Simulation summary

Within r2SCAN+rVV10, the etch step HBr(g) → Br (on 1 Ga) + H (on 1 P) (HBr splitting its H-Br bond, starting over Ga and P) on bare (110) facet of GaP (1.25 nm² cell) is found to have a zero-point correction to the adsorption energy before reaction of 0.04 eV and a zero-point correction to the reaction energy (from the separated reactants to the product) of 0.08 eV.
Within LAK ΔSCF on r2SCAN geometries, an In atom (with a share of the trapped electrons; neighbours O at 2.09, 2.14, 2.16 and 2.54 Å; nearest metal Zn at 2.52 Å; 1.72 Å from the defect) at an O vacancy (charge 0; the missing O was bonded to 3 In and 1 Zn; nearest metals In at 1.7 Å, Zn at 1.9 Å, In at 2.5 Å, In at 2.6 Å and In at 3.2 Å) in a-In–Ga–Zn–O with cation ratio In:Ga:Zn = 2:1:3 (remark: not checked against measurements; a learned potential made the glass; includes a lasting rearrangement of the glass) is found to have a core-level In 3d binding-energy shift (relative to its element's mean in the defect-free film) of -0.64 eV.
Within r²SCAN, an O atom (bonded to 2 In and 1 Ga; 1.26 Å from the defect) at interstitial H (charge +1; as a hydroxyl; nearest metals Ga at 2.4 Å, Ga at 2.5 Å, In at 2.6 Å, In at 2.6 Å and In at 2.7 Å) in a-In-Ga-O (cation ratio In:Ga = 1:1) (remark: not checked against measurements; a learned potential made the glass; without the cell's charged background, about 0.2 eV higher per unit of positive charge; with the core hole its sign may differ) is found to have an initial-state O 1s binding-energy shift (relative to its element's mean in the defect-free film) of 0.13 eV and an initial-state O 1s binding-energy shift (relative to the same atom without the defect) of 0.59 eV.
Within r²SCAN, the Al–N complex (Al$_{Ga}$–N$_{i}$) in wurtzite gallium mononitride (charge +3, C3v symmetry, local vibrational mode: the 3rd highest of 6, mostly of atoms other than the defect's N and Al) (remark: less sure, as it changed much in a smaller cell; may lie within the host's longitudinal optical band) is found to have a share of the mode's kinetic energy (on an N 1.86 Å from the defect's Al, the highest in share of 3 such) of 0.23, a share of the mode's kinetic energy (on an N 1.86 Å from the defect's Al, the 2nd highest in share of 3 such) of 0.22 and a share of the mode's kinetic energy (on an N 1.86 Å from the defect's Al, the 3rd highest in share of 3 such) of 0.22.
Within RPBE on rescaled rev-vdW-DF2 geometries, one Ti atom filling a single Ni vacancy 1.4 Å beneath the Al-terminated (100) facet of NiAl (remark: the same calculation in rev-vdW-DF2 missed its lab check on pure metals; metastable, as a structure with a displaced host atom lies lower) is found to have a segregation energy (from the like site 4.3 Å deep, negative if this site is favored) of -0.65 eV.
Within HSE, Ca on Al's site in alpha-Al2O3 (R-3c) (charge +1, spin 1, about C1 symmetry, nucleus: O with 3 Al at 1.86 to 1.95 Å, 1 O at 2.14 Å and 1 Ca at 2.16 Å, 2.14 Å from the atom with the most spin) is found to have a net p spin on the atom (in its PAW sphere) of 0.373 electrons.
An O atom (bonded to 3 Ga; 3.44 Å from the defect) at an O vacancy (charge +2; the missing O was bonded to 2 In and 2 Ga; nearest metals Ga at 1.7 Å, Ga at 2.2 Å, In at 2.5 Å, In at 2.9 Å and Ga at 3.1 Å) in a-In-Ga-O (cation ratio In:Ga = 1:5) was studied in r²SCAN (remark: not checked against measurements; a learned potential made the glass; includes a lasting rearrangement of the glass; without the cell's charged background, about 0.2 eV higher per unit of positive charge; with the core hole its sign may differ), where its initial-state O 1s binding-energy shift (relative to its element's mean in the defect-free film) equals -0.01 eV and its initial-state O 1s binding-energy shift (relative to the same atom without the defect) equals -0.45 eV.
Within r²SCAN, the La–Y complex (La$_{Zr}$–Y$_{Hf}$) in ordered Hf$_{0.5}$Zr$_{0.5}$O$_2$ (Pc) (polar orthorhombic phase, Hf and Zr in alternate (001) planes, charge 0, atom: Zr with 8 O at 2.00 to 2.51 Å, 3.5 Å from the defect) is found to have a Bader charge of Zr (ground state) of 2.65 e and a change in the Bader charge of Zr (from the perfect crystal) of -0.02 e.
Within RPBE, cubic cobalt monoaluminide (Pm$\bar{3}$m) (in shear on (110) along [1-11], other stresses relaxed) is found to have a true shear stress (at 1.4% shear strain) of 1.20 GPa, a true shear stress (at 3.5% shear strain) of 2.89 GPa, a true shear stress (at 7% shear strain) of 5.35 GPa, a true shear stress (at 10.5% shear strain) of 7.53 GPa, a true shear stress (at 14% shear strain) of 9.39 GPa and a true shear stress (at 17.5% shear strain) of 10.7 GPa.
The reaction PH3(g) → PH2* + H* (dissociative adsorption; PH2 goes to the Ga atom and H to the As atom) at two bonded surface atoms (bare Ga and bare As) on −3.0% biaxially strained clean GaAs(110) (1.27 nm² cell) was studied in transition-state theory on r2SCAN+rVV10 (remark: this method missed its lab check on barriers), where its log10 of the rate of crossing the barrier in s⁻¹ (from the gas at 1 Torr, per free site, 400 °C) equals -2.7, its log10 of the rate of crossing the barrier in s⁻¹ (from the gas at 1 Torr, per free site, 550 °C) equals -1.7, its log10 of the rate of crossing the barrier in s⁻¹ (from the gas at 1 Torr, per free site, 700 °C) equals -0.9, its log10 of the rate constant of crossing the barrier in s⁻¹ (from the adsorbed state, 400 °C) equals 2.2, its log10 of the rate constant of crossing the barrier in s⁻¹ (from the adsorbed state, 550 °C) equals 4.1 and its log10 of the rate constant of crossing the barrier in s⁻¹ (from the adsorbed state, 700 °C) equals 5.4.
Within r2SCAN on HSE06 geometries, a Cr-on-Sn substitution (Cr$_{Sn}$) in cassiterite (tin(IV) oxide) (charge +1, spin 1/2, about D2h symmetry, nucleus: Sn with 6 O at 2.04 to 2.12 Å, 3.17 Å from the atom with the most spin, mean of 2 alike) (remark: the ground state is unsure) is found to have a net spin on the atom (in its Voronoi cell) of 0.012 electrons.
the gas-phase dissociative electron attachment e⁻ + LaCl2(NEt2) → LaCl2⁻ + NEt2 was studied in r2SCAN-D4//ωB97X-D3(BJ) (remark: not checked against measurements), where its thermochemical threshold energy at 0 K equals 2.29 eV.
A vanadium-on-Zn substitution in cubic ordered ZnSe$_{0.25}$S$_{0.75}$ (P$\bar{4}$3m) (an ordered alloy) was studied in HSE (remark: this method missed its lab check on levels), where its zero phonon line (hole capture at charge 0) equals 1.62 eV, its relaxation energy (hole capture at charge 0) equals 0.45 eV, its mean phonon energy (hole capture at charge 0) equals 33 meV, its lower bound on the Huang Rhys factor (hole capture at charge 0) equals 13.7, its classical barrier to nonradiative capture (hole capture at charge 0) equals 0.76 eV and its emission peak if radiative (hole capture at charge 0) equals 1.17 eV.
Within rev-vdW-DF2//r2SCAN+rVV10, the reaction Fe* + 2 HCl(g) + 2 pyridine(g) → FeCl2(py)2(g) + H2(g) (py = pyridine) at the added Fe atom (originally bonded to 4 Fe) on Fe(110) slab with an adatom (1.44 nm² cell) (remark: not checked against measurements) is found to have an overall reaction energy per atom removed of -2.26 eV.
an S vacancy with added NH near the interface of amorphous Al2O3 on monolayer MoS2 (1.5 Å into the monolayer MoS2 from interface 1) was studied in HSE06+D3(BJ) (remark: one site in one model; not checked against measurements), where its binding energy (positive if bound) relative to a free NH radical (charge 0 before and after) equals 6.56 eV, its binding energy (positive if bound) relative to a free NH radical (Fermi level at mid-gap of monolayer MoS2) equals 6.56 eV and its binding energy (positive if bound) relative to a free NH radical (Fermi level at the CBM of monolayer MoS2) equals 5.77 eV.
Os on N's site in Ta4N5 (I4/m) (the lowest of the inequivalent sites) was studied in r²SCAN, where its Bader charge of Os equals -0.87 e, its magnetic moment of Os equals 0 μB, its relaxation volume equals 8.2 Å³, its shortest Os-N distance equals 2.45 Å and its shortest Os-Ta distance equals 2.50 Å.
interstitial H in amorphous In-Mg oxide (In:Mg = 5:1) (145-atom sample no. 2) was studied in HSE06 (relaxed in HSE06) + transition-state theory with r2SCAN prefactors (remark: a learned potential made the glass; the activation energy is too high, to judge by measurements on In-Ga-Zn oxides), where its activation energy of the defect's diffusivity (charge +1, 100 to 400 °C) equals 1.49 eV and its log10 of the diffusivity's Arrhenius prefactor in cm²/s (charge +1, 100 to 400 °C) equals -0.8.
Sr,W-codoped polar orthorhombic HfO$_2$ (Pca2₁) with 6.25% Sr and 6.25% W on the cation sites (stress-free, one quasi-random Hf28Sr2W2O64 cell, uniform polarization reversal with oxygen crossing the cation planes, through Pbcm) was studied in r2SCAN+rVV10, where its volume per cation site (at the transition state) equals 32.95 Å³ and its calculated band gap (at the transition state) equals 2.79 eV.
an extra F atom in amorphous Ta50Si20N30 (in one cell, at the most stable site, with nearby atoms Ta 2.07, Si 2.48, Ta 2.63 Å away, without zero-point energy) was studied in PBEsol on rescaled r2SCAN geometries (remark: not checked against measurements; the glass itself settled at a site, which makes this unsure; a learned potential made the glass), where its solution energy at the most stable site (per atom, from F2 gas) equals -3.41 eV.
Within PBE0-D3(BJ)/SMD//B3LYP-D4, neutral aqueous hydrolysis of Ge(SiH$_3$)(OH)$_2$–SiH$_3$ (a cluster mimicking SiGe) at the Ge–Si bond (no further explicit waters, etchant at 1 mol/L, direct path with no adduct) (remark: this method missed its lab check) is found to have a Gibbs energy of the reactant complex relative to the separated reactants (25 °C) of 9.4 kJ/mol, a Gibbs energy of the transition state relative to the separated reactants (Ge-O forms, Ge-Si breaks and H transfer, 25 °C) of 176.7 kJ/mol and a Gibbs energy of the product complex relative to the separated reactants (25 °C) of -2.4 kJ/mol.
Within r2SCAN+rVV10, HF-adsorbed fluorinated m-HfO$_2$($\bar{1}$11) (rearranged, with surface F, 1.5 HF/nm²) (1.31 nm² cell) (remark: a rebuilt layer, which a real surface needn't reach) is found to have a mean Bader charge before the modification (lifted surface O bonded to 2 H of the added atoms) of -1.33 e, a mean Bader charge after the modification (lifted surface O bonded to 2 H of the added atoms) of -1.24 e, a mean length of the intact back bonds to Hf before the modification (lifted surface O bonded to 2 H of the added atoms) of 2.018 Å and a mean length of the intact back bonds to Hf after the modification (lifted surface O bonded to 2 H of the added atoms) of 2.220 Å.
an intact Ge-Si bond near the SiO$_2$/Ge interface on the (001) face (0.2 Å into the amorphous SiO2 from interface 2, at a site bonded to 2 Ge + 1 O + 1 Si, Fermi level at the VBM of Ge) was studied in HISS (remark: one site in one model; includes a wider rearrangement of the stack; the defect moves or rebonds away from this site; not checked against measurements), where its formation energy from the neutral site as built (charge +1) equals 0.11 eV.
the aqueous reaction H3PO4 + Ga(OH)2(NHGaCl2(H2O))(H2O) → P(O)(OH)2(OGaCl2(H2O)) + Ga(OH)2(NH2)(H2O) (undissociated molecules at 1 mol/L in pure water, no explicit solvent) was studied in LC-ωPBE-D3(BJ)/SMD//B3LYP-D4 (remark: checked against only a few measurements), where its Gibbs energy of reaction at 25 °C equals -29.7 kJ/mol.
initially bare (110)-oriented rutile GeO$_2$ after replacement of 8.4 × 10¹⁴ O atoms/cm² with 2 F per atom removed (1.07 nm² cell) was studied in r2SCAN+rVV10 (remark: from a provisional projection; sensitive to the slab's thickness), where its mean ICOHP of the intact back bonds to O before the modification (surface Ge bonded to 1 F of the added atoms) equals -5.66 eV and its mean ICOHP of the intact back bonds to O after the modification (surface Ge bonded to 1 F of the added atoms) equals -5.81 eV.
Within optB88-vdW on rev-vdW-DF2 geometries, an ordered monolayer of the sulfonic acid C6H6O3S (R-SO3H → RSO3* + ½ H2, R = phenyl) on bare Ru(0001) surface (4.54 molecules per nm², 2 per cell) (remark: this kind of calculation missed its lab check; such changes were mostly too negative; noisy by about 0.05 eV) is found to have a change in work function on coating of -2.99 eV.
Within PBEsol on r2SCAN+rVV10 geometries, a free-standing (101)-oriented anatase TiO$_2$ film (I41/amd, 6 cation layers thick) (2×1 cell, bare, doped with 2 Gd for Ti and 1 O vacancy per 39 Å² cell, dopants in the outermost cation layer) (remark: the same calculation in r2SCAN+rVV10 missed its lab check) is found to have a segregation energy from the film's middle (negative if favorable) of -0.261 eV per Gd.
Within r2SCAN+rVV10, a surface Mo atom (bonded to 10 Mo, and to N of the adsorbate; 0.1 Å above the adsorbate-free surface's top heavy atom; one of 5 alike) beside reacted W(NtBu)2(NMe2)2 (split into C10H24N3W (on Mo) and C2H6N (on Mo)) on clean Mo(110) surface (coverage 0.65 per nm²) (remark: other products may be lower) is found to have a shortest bond length Mo-Mo of 2.67 Å, a longest bond length Mo-Mo of 3.23 Å and a bond length Mo-N (to the adsorbate) of 2.34 Å.
Si migration by the vacancy mechanism in IrAl (Pm-3m) (on Al's site, paired with a vacancy of Al) was studied in r²SCAN, where its Bader charge of Si (at the transition state) equals 1.22 e, its magnetic moment of Si (at the transition state) equals 0 μB, its relaxation volume (at the transition state) equals -0.6 Å³, its shortest Si-Ir distance (at the transition state) equals 2.51 Å and its shortest Si-Al distance (at the transition state) equals 2.98 Å.
An O atom (bonded to 3 In and 1 Ga at 1.93 to 2.27 Å) in a-In–Ga–Zn–O with cation ratio In:Ga:Zn = 3:2:1 (defect-free, quenched sample 4) was studied in HSE06 on r2SCAN geometries (remark: such values missed their lab check; a learned potential made the glass), where its quadrupole coupling C_Q of ¹⁷O equals 1.39 MHz.
The Si–vacancy complex (Si$_{Hf}$–V$_{O}$) in tetragonal hafnium(IV) silicate (I4$_1$/amd) (in its lowest form at each charge) was studied in r²SCAN (remark: not checked against measurements), where its relaxation volume (charge -1, Fermi level at the valence band top) equals -0.8 Å³ and its relaxation volume (charge -1, Fermi level at the conduction band bottom) equals -4.8 Å³.
Within PBEsol on rescaled r2SCAN geometries, a free-standing [001] NW (diameter 1.07 nm) of orthorhombic iridium monosilicide (Pnma) (40 atoms per repeat, as Ir20Si20) (remark: this method missed its lab check on elements' work functions) is found to have a work function of 4.85 eV.
The reaction AsH3(g) + CH3* → AsH2* + CH4(g) (exchange with a surface group; the molecule's H atom bonds to the surface group's C atom, and the rest of the molecule stays on the surface) at a surface Al atom on otherwise clean AlAs(110) surface (a neighbouring As bears H, 1.36 nm² cell) was studied in ωB97M-V//r2SCAN+rVV10 (remark: not checked against measurements), where its reaction energy (from the separated reactants to the separated products) equals -0.73 eV and its reaction energy (from the separated reactants to the adsorbed products, before desorption) equals -1.05 eV.